DFT results

With r²SCAN + defect scattering theory, we obtain for off-center C_W in tungsten silicide (space group I4/mmm) (remark: not checked against measurements; only the initial slope, as a whole at.% may add far less) a Tr(Δρ_0)/(3c) (c → 0) of 149 μΩ cm per at.%, a dρ_0,a/dc (c → 0) of 167 μΩ cm per at.% and a specific residual resistivity along the c axis (dilute limit) of 111 μΩ cm per at.%.
With r²SCAN+rVV10, we obtain for a zirconium adatom on gold (111) (remark: this method missed its lab check on barriers; the adatom is metastable, as it's lower once it enters or rearranges the surface) a hopping barrier along the easiest diffusion direction of 0.066 eV and an activation energy for adatom exchange with a surface atom of 0.263 eV.
With r²SCAN+rVV10, we obtain for a wurtzite AlN(0001) thin-film capacitor with its top and bottom Ag(001) electrodes shorted together (idealized single-domain stack with sharp interfaces, film of 8 cation planes, its in-plane lattice imposed on cubic close-packed Ag) (remark: the same calculation in HSE06 missed its lab check; the electrode is strained by up to 7.0%; an electrode reconstructed) an electron injection barrier at the electrode from which the polarization points away of 3.99 eV, a Schottky barrier for electrons Φ_Bn (P toward the contact) of 2.48 eV, a hole injection barrier at the electrode from which the polarization points away of 0.90 eV and a φ_Bp at the interface where P points from the film into the electrode of 2.40 eV.
With r²SCAN, we obtain for the C_S–C_S complex in 2H-moly disulfide (2H polytype, at the measured lattice, charge -1, D3h symmetry, local vibrational mode: the 3rd highest of 5, shared by the defect's C and C, 2-fold degenerate) a harmonic vibrational frequency shift on substituting ¹³C for both ¹²C atoms of the defect of -24.9 cm⁻¹.